DFT results

C_Si near the 4H-SiC(1-100)/SiO$_{2}$ interface, 2.8 Å into the 4H-SiC from interface 1, at a site bonded to 4 C by HSE06 hybrid DFT (remark: one site in one model; one charge is only metastable; not converged with the cell's size; this method missed its lab check) -> ε$_{vert}$(-1 → -2) − E$_{VBM}$ of 4H-SiC 3.85 eV, energy gained by relaxing the defect in charge state -2 from the geometry of charge state -1 0.49 eV, ε$_{vert}$(-2 → -1) − E$_{VBM}$ of 4H-SiC 2.55 eV, energy gained by relaxing the defect in charge state -1 from the geometry of charge state -2 0.81 eV, total mass-weighted displacement, -1/-2 1.4 amu^½ Å